| crystal | space group | functional | result |
|---|---|---|---|
| lanthanum magnesium tin nitride LaMg2SnN | P4/mmm, No. 123 | r2SCAN | permittivity at 633 nm (ε1) 11; permittivity at 633 nm (ε2) 14 |
| Rh2YB2C | I4/mmm, No. 139 | r2SCAN | shear modulus 56.0 GPa; Young's modulus 154 GPa; Poisson ratio 0.38; density 7.42 g/cm³; hydrostatic bulk modulus 214 GPa; universal anisotropy index 2.2 |